Computed values

| compound | symmetry | system | functional | remark | result |
|---|---|---|---|---|---|
| PtAl | P2<sub>1</sub>3 | interstitial Pt, most stable open-site configuration found, dumbbells excluded | RPBE + dilute-defect thermodynamics with r2SCAN vibrations | not checked against measurements | log10 of the equilibrium defect concentration per lattice site at 400 °C in the stoichiometric crystal -24.4; base-10 logarithm of the equilibrium number of defects per lattice site at 400 °C in off-stoichiometric material with 0.2 at.% excess aluminum -30.1; base-10 logarithm of the equilibrium number of defects per lattice site at 400 °C in off-stoichiometric material with 0.2 at.% excess platinum -20.6 |
| hafnium disilicide | Cmcm | interstitial Si, most stable open-site configuration found, dumbbells excluded | r2SCAN + dilute-defect thermodynamics with r2SCAN vibrations | not checked against measurements | log10 of the equilibrium defect concentration per lattice site at 400 °C in the stoichiometric crystal -24.5; base-10 logarithm of the equilibrium number of defects per lattice site at 400 °C in off-stoichiometric material with 0.2 at.% excess hafnium -27.4; base-10 logarithm of the equilibrium number of defects per lattice site at 400 °C in off-stoichiometric material with 0.2 at.% excess silicon -23.0 |
| Al2Ca | Fd-3m | Ca on Al's site | RPBE + dilute-defect thermodynamics with r2SCAN vibrations | not checked against measurements | log10 of the equilibrium defect concentration per lattice site at 400 °C in the stoichiometric crystal -10.0; base-10 logarithm of the equilibrium number of defects per lattice site at 400 °C in off-stoichiometric material with 0.2 at.% excess aluminum -15.6; base-10 logarithm of the equilibrium number of defects per lattice site at 400 °C in off-stoichiometric material with 0.2 at.% excess calcium -2.7 |
| CuAl | C2/m | Cu-on-Al antisite, Wyckoff multiplicity 4, site symmetry m, lowest such form found, β = 125° | r2SCAN + dilute-defect thermodynamics with r2SCAN vibrations | not checked against measurements | log10 of the equilibrium defect concentration per lattice site at 400 °C in the stoichiometric crystal -6.2; base-10 logarithm of the equilibrium number of defects per lattice site at 400 °C in off-stoichiometric material with 0.2 at.% excess aluminum -7.3; base-10 logarithm of the equilibrium number of defects per lattice site at 400 °C in off-stoichiometric material with 0.2 at.% excess copper -5.1 |
| nickel disilicide | Fm-3m | missing Si atom | r2SCAN + dilute-defect thermodynamics with r2SCAN vibrations | this method missed its lab check on diffusion in compounds; which defect holds an off-stoichiometry is unsure | log10 of the equilibrium defect concentration per lattice site at 400 °C in the stoichiometric crystal -4.5; base-10 logarithm of the equilibrium number of defects per lattice site at 400 °C in off-stoichiometric material with 0.2 at.% excess nickel -3.0; base-10 logarithm of the equilibrium number of defects per lattice site at 400 °C in off-stoichiometric material with 0.2 at.% excess silicon -5.6 |
| Ni2Al3 | P-3m1 | Al on Ni's site | PBEsol + dilute-defect thermodynamics with r2SCAN vibrations | not checked against measurements | log10 of the equilibrium defect concentration per lattice site at 400 °C in the stoichiometric crystal -4.3; base-10 logarithm of the equilibrium number of defects per lattice site at 400 °C in off-stoichiometric material with 0.2 at.% excess aluminum -2.7; base-10 logarithm of the equilibrium number of defects per lattice site at 400 °C in off-stoichiometric material with 0.2 at.% excess nickel -6.7 |
| LaSi2 | I41/amd | La on Si's site paired with interstitial Si, lowest such form found | RPBE + dilute-defect thermodynamics with r2SCAN vibrations | not checked against measurements | log10 of the equilibrium defect concentration per lattice site at 400 °C in the stoichiometric crystal -44.6; base-10 logarithm of the equilibrium number of defects per lattice site at 400 °C in off-stoichiometric material with 0.2 at.% excess lanthanum -38.0; base-10 logarithm of the equilibrium number of defects per lattice site at 400 °C in off-stoichiometric material with 0.2 at.% excess silicon -47.8 |
| Mo<sub>3</sub>Al | Pm-3n | interstitial Al, near-⟨011⟩ Al-Mo split interstitial on the Mo site | r2SCAN + dilute-defect thermodynamics with r2SCAN vibrations | not checked against measurements | log10 of the equilibrium defect concentration per lattice site at 400 °C in the stoichiometric crystal -48.3; base-10 logarithm of the equilibrium number of defects per lattice site at 400 °C in off-stoichiometric material with 0.2 at.% excess aluminum -43.3; base-10 logarithm of the equilibrium number of defects per lattice site at 400 °C in off-stoichiometric material with 0.2 at.% excess molybdenum -53.3 |
| NiSi | Pnma | Ni on Si's site | PBEsol + dilute-defect thermodynamics with r2SCAN vibrations | not checked against measurements | log10 of the equilibrium defect concentration per lattice site at 400 °C in the stoichiometric crystal -13.2; base-10 logarithm of the equilibrium number of defects per lattice site at 400 °C in off-stoichiometric material with 0.2 at.% excess nickel -2.7; base-10 logarithm of the equilibrium number of defects per lattice site at 400 °C in off-stoichiometric material with 0.2 at.% excess silicon -25.4 |
| tantalum trialuminide | I4/mmm | Ta-on-Al antisite, Wyckoff multiplicity 2, site symmetry 4/mmm, D0_22 structure | r2SCAN + dilute-defect thermodynamics with r2SCAN vibrations | not checked against measurements | log10 of the equilibrium defect concentration per lattice site at 400 °C in the stoichiometric crystal -10.1; base-10 logarithm of the equilibrium number of defects per lattice site at 400 °C in off-stoichiometric material with 0.2 at.% excess aluminum -20.0; base-10 logarithm of the equilibrium number of defects per lattice site at 400 °C in off-stoichiometric material with 0.2 at.% excess tantalum -2.7 |
| PdSi | Pnma | Si on Pd's site | r2SCAN + dilute-defect thermodynamics with r2SCAN vibrations | not checked against measurements | log10 of the equilibrium defect concentration per lattice site at 400 °C in the stoichiometric crystal -9.5; base-10 logarithm of the equilibrium number of defects per lattice site at 400 °C in off-stoichiometric material with 0.2 at.% excess palladium -17.6; base-10 logarithm of the equilibrium number of defects per lattice site at 400 °C in off-stoichiometric material with 0.2 at.% excess silicon -2.8 |
| rhodium silicide | Pnma | interstitial Rh, most stable open-site configuration found, dumbbells excluded | RPBE + dilute-defect thermodynamics with r2SCAN vibrations | not checked against measurements | log10 of the equilibrium defect concentration per lattice site at 400 °C in the stoichiometric crystal -19.7; base-10 logarithm of the equilibrium number of defects per lattice site at 400 °C in off-stoichiometric material with 0.2 at.% excess rhodium -10.7; base-10 logarithm of the equilibrium number of defects per lattice site at 400 °C in off-stoichiometric material with 0.2 at.% excess silicon -27.4 |